Task: estimate the r2SCAN with spin-orbit coupling result for tetragonal Ag4 Br1 Sb1 Se4 in No. 82.
Answer: spin splitting at the valence edge in r2SCAN 5 meV, Rashba coefficient of the valence edge in r2SCAN 0.14 eV Å, share of the valence edge's spins on one axis in r2SCAN 90 %, overall share of the valence edge's spins on one axis in r2SCAN 81 % and spin splitting at the conduction edge in r2SCAN 0.000 meV